Compound & Symmetry & Case & Functional & Lattice constant a [Å] & Unit-cell parameter c [Å] & Mean dopant-site bond length (CN = 6) [Å] & per-atom volume change ΔV/V0 [%] \\
\hline
3R-MoS2 & R3m & As substituting for Mo, 1 in 16 & r2SCAN+D3(BJ) & 3.205 & 18.18 & 2.448 & 0.704 \\